1. tetragonal AgIn2AsS2 (I-4m2, #119), sulfur-on-arsenic antisite (S_As): DFT-HSE06 trap level Et − Ev (+1/0) 0.80 eV, trap depth Ec − Et (+1/0) 0.00 eV
2. hexagonal lanthana, Ru_i diffusion, q = +2: DFT-HSE06 (remark: If the spin changes on the way, to 2 unpaired electrons, the barrier in r2SCAN could be as low as 2.71 eV; If the spin changes on the way, to 2 unpaired electrons, the barrier in HSE06 could be as low as 2.69 eV) energy barrier for migration within the (0 0 1) plane 3.24 eV
3. K2UO4 (I4/mmm), Co on U's site: r2SCAN with HSE06 band edges unpaired electron count at charge +2 3, unpaired electron count at charge +1 4, unpaired electron count at charge -2 3, unpaired electron count at charge -3 4
4. AgVTeO5 (P21/c), (001) surface, ending in 2 O over V: DFT-r2SCAN E_surf 0.58 J m-2
5. monoclinic ZnSiAsP (Cc, #9), phosphorus vacancy defect (Vac_P): r2SCAN with HSE06 band edges spectral width of the emission at T = 300 K (h⁺ capture, initial q = -1) 0.22 eV
6. cubic Ti4ON3 (Pm-3m, #221), isolated Te impurity: DFT-r2SCAN (remark: it replaces N; with a chemical potential of -2.92 eV for the replaced atom) E_sol relative to the pure solute element 6.66 eV
7. monoclinic Li4InAsO6 (C2, #5), lithium-on-indium antisite (Li_In): r2SCAN with HSE06 band edges emission FWHM at 300 K for electron capture in charge state -1 0.80 eV
8. monoclinic Sr2Ag2Sn (C2/c, #15), (110) surface plane, terminated by a half-occupied layer of Sr over Ag: DFT-r2SCAN WF 2.06 eV
9. monoclinic Bi3In5S12 (C2/m, #12), sulfur-on-bismuth antisite (S_Bi), most favourable growth environment for this defect, position 4i, (x, y, z) = (0.32, 0, 0.77): r2SCAN with HSE06 band edges (remark: further charges may be stable) formation energy for EF in the middle of the band gap 1.00 eV
10. monoclinic manganese trifluoride (C2/c, #15), (10-1) surface plane, terminated by F over MnF: r2SCAN+U out-of-plane displacement of outer fluorine atoms (positive away from the slab centre) 0.07 Å
11. triclinic C16H12MnN2O4 (P-1, #2): r2SCAN+rVV10 total magnetic moment per atom 0.00 μ_B/atom
12. (NH4)2VOF4 (Pna21), (010) surface, ending in H over H (out of NH2), NH (out of NH2) and F: r2SCAN+U+rVV10 out-of-plane displacement of outer hydrogen atoms (positive away from the slab centre) -1.28 Å
13. rhombohedral ZnAlAsSe (R3m, #160), indium incorporated on the zinc sublattice (In_Zn): r2SCAN with HSE06 band edges unpaired electron count at charge +1 0.00, unpaired electron count at charge 0 1, unpaired electron count at charge -1 0.00
14. orthorhombic Sn2IF3 (Cmcm, #63), (172) surface plane, terminated by Sn2IF3 over Sn2IF3, from the bulk band edges: DFT-HSE06 valence band maximum below the vacuum level 5.98 eV
15. zinc blende gallium(III) phosphide (F-43m, #216): DFT-r2SCAN dNN(Ga–P) 2.36 Å
16. In2SnTe (I-42d), (101) surface, ending in half a plane of In over Te, from the bulk band edges: r2SCAN+rVV10 valence band maximum below the vacuum level 4.67 eV
17. orthorhombic CaAuIn (Pnma, #62), (001) surface plane, terminated by Ca over Au: DFT-r2SCAN E_surf 0.93 J m-2
18. monoclinic YScO2Se (P2_1/m, #11), zirconium incorporated on the yttrium sublattice (Zr_Y), growth conditions most conducive to defect formation: r2SCAN with HSE06 band edges (remark: further charges may be stable) formation energy for EF in the middle of the band gap -0.24 eV
19. tetragonal V6MoMn (P4/mmm, #123), (001) surface plane, terminated by 2 V over VMo: DFT-r2SCAN WF 3.53 eV
20. tetragonal SrAg2GeSi (I4mm, #107), (112) surface plane, terminated by Ge over SrAg2 and, on the other side, terminated by Si over SrAg2: DFT-r2SCAN averaged surface energy E_surf 0.84 J m-2, isotropic part of the mean tensile surface stress 0.3 N/m
21. zircon-type gadolinium vanadate, (101) surface plane, terminated by Gd over 2 O, from the bulk band edges: DFT-HSE06 EA 2.10 eV
22. triclinic potassium orthostannate (P-1, #2), tin-on-potassium antisite (Sn_K), Wyck. 2i, x/a = 0.22, y/b = 0.46, z/c = 0.12: r2SCAN with HSE06 band edges (remark: further charges may be stable) zero-phonon line (ZPL) for electron capture at q = +3 2.53 eV, reorganization energy for electron capture by the q = +3 defect 1.12 eV, mean phonon energy ħω for electron capture at q = +3 29 meV, lower-bound Huang-Rhys factor for capture of an electron by the defect with charge +3 39.0, classical ΔEb for nonradiative electron capture at charge +3 0.45 eV, emission peak energy for radiative electron capture in charge state +3 1.41 eV
23. monoclinic La3AgO6 (P2/m, #10), lanthanum-on-silver antisite (La_Ag), assuming phase equilibrium with the bulk decomposition products: r2SCAN with HSE06 band edges formation energy for EF in the middle of the band gap 1.07 eV
24. Zr3Ta2C5 (R-3m), neutral Zr vacancy, site 3a at 0 0 0, Zr-rich: DFT-r2SCAN E_f 6.11 eV
25. monoclinic Zn2TeS (Cm, #8), (11-3) surface plane, terminated by Zn2TeS over Zn2TeS, from the bulk band edges: DFT-HSE06 EA 3.63 eV
26. double perovskite NaLa2IrO6: DFT-r2SCAN formation energy per atom -2.51 eV atom⁻¹
27. trigonal lanthanum oxyselenide (P-3m1, #164), lanthanum self-interstitial (La_i): r2SCAN with HSE06 band edges (remark: further charges may be stable) unpaired electron count at charge +3 0.00, unpaired electron count at charge +2 1
28. V2.5Mn2.5SiB2 (I4/mcm, #140), configurationally random alloy: DFT-r2SCAN cell volume per atom 10.7 Å³/atom
29. monoclinic La2Co2Ga2C (C2/m, #12), (100) surface plane, terminated by a half-occupied layer of C over La: DFT-r2SCAN E_surf 1.64 J m-2
30. kesterite Ag2ZnSiSe4, silicon vacancy defect (Vac_Si): r2SCAN with HSE06 band edges (remark: further charges may be stable) spectral width of the emission at T = 300 K (h⁺ capture, initial q = -1) 0.39 eV
31. monoclinic HgIn4Te2Se (P2/m, #10), (100) surface plane, terminated by HgSe over 2 In and, on the other side, terminated by 2 In over 2 Te: r2SCAN+rVV10 averaged surface energy E_surf 0.49 J m-2, isotropic part of the mean tensile surface stress 0.4 N/m
32. cubic Y2O3 (Ia-3), Al on Y's site next to Al on Y's site: PBE0 trap level Et − Ev (+1/0) 1.60 eV, trap level Et − Ev (0/-1) 5.58 eV